1. La2Ag2SiSn in P3m1, #156, neutral Ag_Si, supercell size: 24 atoms, reference: pure elements: DFT-HSE06 (remark: doubtful: it includes the strain energy of another functional's geometry) ΔEf 1.33 eV
2. Fe6Co2PdNi3 in P2/m, #10, neutral Ni_Fe (next to 3 Co, 4 Fe, 3 Ni and 2 Pd), supercell size: 24 atoms, reference: pure elements: DFT-r2SCAN (remark: doubtful: it includes the strain energy of another functional's geometry) ΔEf -0.22 eV
3. Cd5Hg2Se7 in P1, neutral Cd vacancy (site 2 of 5), 28-atom cell, from the pure elements: DFT-r2SCAN ΔEf 3.60 eV
4. Cd3ZnSe3Te in R3m, #160, neutral V_Te, supercell size: 32 atoms, reference: pure elements: MACE-MPA-0 (machine-learned potential) ΔEf 2.26 eV
5. IrPt3 in Pm-3m, #221, neutral V_Ir, supercell of 32 atoms, under iridium-rich conditions: DFT-r2SCAN ΔEf 0.52 eV
6. IrGe4 in C2/c, #15, neutral Ir_i, supercell of 30 atoms, under iridium-rich conditions: DFT-HSE06 (remark: doubtful: it includes the strain energy of another functional's geometry) ΔEf -0.35 eV
7. Hf3IrAu2Al3 in P31m, #157, neutral Hf_Au, supercell size: 27 atoms, reference: pure elements: DFT-r2SCAN ΔEf 3.76 eV
8. Zn4SSeTe2 in Pmm2, #25, neutral V_S, supercell size: 32 atoms, reference: pure elements: r2SCAN+D4 ΔEf 4.11 eV
9. Hf2WSi3C6 in P3m1, #156, neutral C_Si (site 2 of 3), supercell size: 36 atoms, reference: pure elements: DFT-PBEsol ΔEf 4.55 eV
10. HfPd6In in P4/mmm, #123, neutral Pd_Hf, supercell size: 32 atoms, reference: pure elements: MACE-MPA-0 (machine-learned potential) ΔEf 3.74 eV
11. K5AuBi2 in R-3m, #166, neutral K_Au, supercell size: 32 atoms, reference: pure elements: DFT-PBEsol ΔEf 1.30 eV
12. MoSi in P4/nmm, #129, neutral Si_Mo, supercell of 32 atoms, under molybdenum-rich conditions: DFT-HSE06 (remark: doubtful: it includes the strain energy of another functional's geometry) ΔEf 3.28 eV
13. RbSnBi in P63mc, #186, neutral V_Sn, supercell size: 24 atoms, reference: pure elements: DFT-PBEsol (remark: doubtful) ΔEf 1.29 eV
14. Cs2CdNiF6 in Fm-3m, neutral F vacancy, 30-atom cell, from the pure elements: DFT-HSE06 (remark: not the ground state; doubtful: it includes the strain energy of another functional's geometry) ΔEf 5.33 eV
15. In3Ga5Se6S2 in Pm, #6, neutral V_S (next to 3 Ga), supercell size: 32 atoms, reference: pure elements: r2SCAN+D3(BJ) (remark: doubtful: the cell, or its vacuum, may be too small for this result) ΔEf 3.31 eV
16. Sr2HfTe4 in Pbam, #55, neutral V_Te (5-fold site), supercell size: 28 atoms, reference: pure elements: vdW-DF2 (remark: doubtful: it includes the strain energy of another functional's geometry) ΔEf 2.95 eV